DFT results

crystal & space group & system & functional & V/N [Å3/atom] \\
\hline
barium rhodium silicide (BaRh$_{2}$Si) & No. 166 & - & DFT-r2SCAN & 21.4 \\
MoAu intermetallic & No. 11 & - & PET-OMAD-S (machine-learned potential) & 16.4 \\
yttrium scandium indium nitride (YSc$_{2}$In$_{2}$N$_{5}$) & No. 12 & - & PET-OMAD-S (machine-learned potential) & 12.3 \\
In$_{5}$As$_{4}$Sb & No. 160 & uniaxially strained by +0.75% along [11$\bar{2}$0] & DFT-PBEsol & 29.5 \\